Crystal; Space group; Method; Energy of formation [eV per atom]
TiCu9; C2/m; MACE-MPA-0 (machine-learned potential); 0.0
Al6InScN8; C2/m; r2SCAN meta-GGA; -1.3